Calculated properties

MoCuPt (I4mm) by DFT (PBEsol) -> bulk modulus K 246 GPa